Simulation summary

ZnAl$_{3}$, (110) film, slab thickness ca. 8 Å, Miller indices {100} in the underlying cubic lattice, In substitution at the outermost Al positions / LDA (remark: doubtful) / electronic density of states near the Fermi level (within about 0.2 eV) 0.468 states/eV per atom
(11-20)-oriented Sc$_{4}$PtNi$_{2}$Au surface (R-3m, rhombohedral), 4.6 Å slab / r²SCAN+rVV10 (remark: doubtful) / electronic density of states near the Fermi level (within about 0.2 eV) 0.930 states/eV per atom
YRhAu$_{2}$ (I-4m2, tetragonal) / r2SCAN / lattice constant a 4.203 Å / unit-cell edge length c 8.307 Å / crystal density 13.26 g/cm³ / average nearest-neighbor distance 2.954 Å / minimum interatomic distance 2.954 Å
lithium niobite (LiNbO$_{2}$), Pd$_\text{Nb}$, substituted fraction x = 1/8 / r2SCAN / total spin moment m$_{s}$ of the cell 1 Bohr magnetons / highest spin magnetic moment among all atomic sites 0.132 Bohr magnetons